Calculated properties

r2SCAN+rVV10 predicts that ZrO2, tetragonal, S.G. P42/nmc, cation sites 6.25% Sr and 12.5% Ta (stress-free, one quasi-random Zr26Ta4Sr2O64 cell) (remark: not checked against measurements; the tetragonal cell is distorted, and is tetragonal only on average; the atoms moved further after the cell was relaxed, which leaves some stress) has a shortest edge length of the pseudo-cubic unit cell of 5.096 Å, a middle pseudocubic lattice parameter of 5.114 Å and a largest pseudocubic lattice parameter of 5.303 Å.
LAK on r2SCAN geometries gives an O atom (bonded to 2 Ga; 3.11 Å from the defect) at interstitial H (charge -1; as a hydroxyl; nearest metals Ga at 2.6 Å, In at 2.7 Å, Ga at 2.8 Å, Ga at 3.1 Å and Ga at 3.2 Å) in amorphous In-Ga oxide (In:Ga = 1:5) (remark: such values missed their lab check; a learned potential made the glass; metals trap two of the electrons, and in HSE06 such forms are almost never as stable as charge +1; includes a lasting rearrangement of the glass) a ¹⁷O quadrupolar coupling constant C_Q of -6.88 MHz.
LC-ωPBE-D3(BJ)/SMD//B3LYP-D4 predicts that the aqueous oxidation of the Ge-Ge bond of GeH2(OH)-GeH3 (a cluster model of germanium) by H2O2 with NH3 (3 further explicit waters, etchant at 1 mol/L, its parts already together, one-step oxidation) (remark: this method missed its lab check) has a relative Gibbs energy of the pre-reactive complex (25 °C, separated reactants as zero) of 17.9 kJ mol⁻¹, a Gibbs energy of the transition state relative to the separated reactants (2 Ge-O bonds form, Ge-Ge breaks, O-O breaks and H transfer, 25 °C) of 139.2 kJ mol⁻¹ and a relative Gibbs energy of the post-reaction complex (25 °C, separated reactants as zero) of -348.8 kJ mol⁻¹.
HSE06 predicts that copper at an interstitial site next to barium replacing hafnium in monoclinic hafnium(IV) oxide in P2_1/c (charge +1, spin 1, about C1 symmetry) has a total barium spin population of 0.02 electrons, a total copper spin population of 0.64 electrons, a total hafnium spin population of -0.04 electrons and a total oxygen spin population of 1.38 electrons.